Computed values

Crystal; Space group; Case; Functional; Volume [Å³/atom]
Sr2FeRuO6; C2/m; -; r2SCAN; 12.0
Li₂IrTeSe₅; Pmn2₁; -; r2SCAN; 21.9
ZnNbF6; P42nm; -; r2SCAN; 13.9
NbSn2Bi; C2/m; -; r2SCAN+rVV10; 25.5
TaGaC; P3m1; -; r2SCAN; 13.3
LaNbS₄; P2/c; -; r2SCAN+rVV10; 23.4
Ni₂NbO₅; P-1; -; r2SCAN+U; 11.3
Ag2HfSiO5; Cmcm; -; r2SCAN; 12.8
ThCN; C2/m; -; r2SCAN; 17.0
CaLaIn4; Imm2; -; r2SCAN; 28.0
BaHfAl; Pmmn; -; PBEsol; 31.6
Na₄AlNH₄; P3m1; -; r2SCAN+rVV10; 12.5
BaVC; Pmm2; -; r2SCAN; 27.0
Ba2RhTaO6; Fm-3m; -; r2SCAN; 13.3
NbWCo; Imma; -; r2SCAN; 15.2
ScZr3N5; Cm; -; r2SCAN; 13.3
magnesium hafnate (MgHfO₃); R3c; -; r2SCAN; 11.4
PtAu2O5; Imma; no spin; r2SCAN; 14.7
Ta₂MoN; Amm2; -; r2SCAN; 13.9
Sb₂SiTe₅; P-1; -; r2SCAN+rVV10; 32.3
ordered Hf₀.₅Ti₀.₅C; R-3m; -; r2SCAN; 11.3
Pd2O(SO4); I-42d; -; r2SCAN+rVV10; 12.0
Mn₂Pd₅Au₅; C2/m; -; r2SCAN; 15.9
CoAlB; Pnma; -; r2SCAN; 9.6